With PET-MAD-S 1.6 (machine-learned potential), we obtain for scandium substituting for zirconium (Sc_{Zr}) in rhombohedral Hf₂ZrC₂ in R3̄m (substitution level 1/7) a substitutional energy of 0.50 eV.

With r2SCAN meta-GGA, we obtain for gallium substituting for tin (Ga_{Sn}) in β-WSnO₄ (substitution level 1/4) a substitutional energy of 0.93 eV.

Calculations on selenium substituting for tellurium (Se_{Te}) in rhombohedral Sc₂AsTe in R3̄m (substitution level 1/7) with MS-PBEl (remark: doubtful: it includes the strain energy of another functional's geometry) yield a substitutional energy of -0.71 eV.

With optB88-vdW, we obtain for chromium substituting for vanadium (Cr_{V}) in spinel Mg₂VO₄ (substitution level 1/4) (remark: doubtful: it includes the strain energy of another functional's geometry) a substitutional energy of 1.75 eV.

Calculations on Sc substituting for Y (14-fold site) in MgY4Zn2Al in R-3m (1 in 16) with r2SCAN meta-GGA yield a substitutional energy of 0.19 eV.

Calculations on tantalum substituting for hafnium (Ta_{Hf}) in cubic Hf₃Zn₃N in Fd3̄m (substitution level 1/12) with vdW-DF (remark: doubtful: it includes the strain energy of another functional's geometry) yield a substitutional energy of 0.62 eV.

Calculations on lead substituting for antimony (Pb_{Sb}) in rhombohedral NiSnSb in R3̄m (substitution level 1/8) with PET-OMAD-S (machine-learned potential) yield a substitutional energy of 0.30 eV.

With GGA-PBEsol, we obtain for bismuth substituting for calcium (Bi_{Ca}) in kutnohorite CaMnC₂O₆ (substitution level 1/4) a substitutional energy of 7.01 eV.

Calculations on iridium substituting for silicon (Ir_{Si}) in 1T-SiTe₂ (substitution level 1/9) with HSE06 hybrid DFT (remark: doubtful: it includes the strain energy of another functional's geometry) yield a substitutional energy of -2.25 eV.

Calculations on nickel substituting for iridium (Ni_{Ir}) in cubic Y₂IrRh in Fm3̄m (substitution level 1/8) with vdW-DF2 yield a substitutional energy of 1.13 eV.

Calculations on Zr substituting for Pt in PtS in P42/mmc (1 in 16) with optB86b-vdW (remark: doubtful: it includes the strain energy of another functional's geometry) yield a substitutional energy of -1.29 eV.

Calculations on titanium substituting for molybdenum (Ti_{Mo}) in triclinic V₃W₃Mo in P1̄ (substitution level 1/4) with GGA-PBEsol yield a substitutional energy of 0.37 eV.

With r2SCAN meta-GGA, we obtain for lutetium substituting for yttrium (Lu_{Y}) in scheelite-type YVO₄ (substitution level 1/8) (remark: doubtful: it includes the strain energy of another functional's geometry) a substitutional energy of 0.32 eV.

With GGA-PBEsol, we obtain for arsenic substituting for selenium (As_{Se}) (4-fold site) in trigonal Cr₄TiSe₈ in P3̄m1 (substitution level 1/16) a substitutional energy of 0.89 eV.

Calculations on arsenic substituting for tellurium (As_{Te}) (site 2 of 2) in rhombohedral BaSrTe₂ in R3m (substitution level 1/14) with r2SCAN meta-GGA yield a substitutional energy of 2.66 eV.

With GGA-PBEsol, we obtain for S substituting for O (site 3 of 3) in KFeTi2O6 in C2/c (1 in 24) (remark: not the ground state) a substitutional energy of 2.85 eV.

With DFT-LDA, we obtain for cobalt substituting for rhodium (Co_{Rh}) in hexagonal Sr₃RhN₃ in P6₃/m (substitution level 1/4) (remark: doubtful: it includes the strain energy of another functional's geometry) a substitutional energy of -0.27 eV.

Calculations on silicon substituting for arsenic (Si_{As}) in rhombohedral Sc₈CAs₃S₃ in R3̄m (substitution level 1/6) with vdW-DF2 (remark: doubtful: it includes the strain energy of another functional's geometry) yield a substitutional energy of 1.33 eV.

With r2SCAN meta-GGA, we obtain for As substituting for Se (site 2 of 9) in a sheet of HfSn4SSe9 (1 in 18) a substitutional energy of 2.27 eV.

Calculations on Ge substituting for Te (4-fold site) in Ga2Te5 in I4/m (1 in 20) with MACE-MPA-0 (machine-learned potential) yield a substitutional energy of 0.38 eV.

With HSE06 hybrid DFT, we obtain for lanthanum substituting for barium (La_{Ba}) in orthorhombic BaPbSn₂O₆ in Pmm2 (substitution level 1/4) (remark: doubtful: it includes the strain energy of another functional's geometry) a substitutional energy of -0.69 eV.

Calculations on iron substituting for iridium (Fe_{Ir}) in cubic V₆IrNi in Pm3̄ (substitution level 1/4) with OFR2 (remark: doubtful: it includes the strain energy of another functional's geometry) yield a substitutional energy of 1.30 eV.

Calculations on indium substituting for gold (In_{Au}) in tetragonal Ca₂PtAu in P4/mmm (substitution level 1/8) with GGA-PBEsol yield a substitutional energy of 0.78 eV.

Calculations on phosphorus substituting for selenium (P_{Se}) in tetragonal Ba₃In₂O₅Se in P4/mmm (substitution level 1/4) with HSE06 hybrid DFT (remark: doubtful: it includes the strain energy of another functional's geometry) yield a substitutional energy of 3.32 eV.